* orthorhombic HfCaO₃: r2SCAN meta-GGA magnetic moment 0.00 μ_B/atom
* Bi₂Pb₇Te₁₀ (space group R-3m, rhombohedral): r2SCAN meta-GGA magnetic moment 0.00 μ_B/atom
* Cu2CdO4 (space group I41/amd): r2SCAN meta-GGA magnetic moment 0.00 μ_B/atom
* Hg₂Rb₃Cl₇ (space group I4/mmm, tetragonal): r²SCAN+rVV10 magnetic moment 0.00 μ_B/atom
* Cu₂Tb₂Te (space group P-6m2, hexagonal): r2SCAN meta-GGA (remark: 4f moments left out) magnetic moment 0.00 μ_B/atom
* CuBa₂O₂Br (space group R-3m, rhombohedral): r²SCAN+rVV10 magnetic moment 0.00 μ_B/atom
* BeTi (space group Pm-3m, cubic): r²SCAN+rVV10 magnetic moment 0.00 μ_B/atom
* Li₂NH (space group Pnma, orthorhombic): r²SCAN+rVV10 magnetic moment 0.00 μ_B/atom
* bismuthinite (Bi2S3) (space group Pnma): r2SCAN meta-GGA magnetic moment 0.00 μ_B/atom
* VCr3B4 (space group Cm): r2SCAN meta-GGA magnetic moment 0.00 μ_B/atom
* NaTeF₅ (space group Cm, monoclinic): r2SCAN meta-GGA magnetic moment 0.00 μ_B/atom
* IrNdSi (space group I4₁md, tetragonal): r2SCAN meta-GGA (remark: 4f moments left out) magnetic moment 0.00 μ_B/atom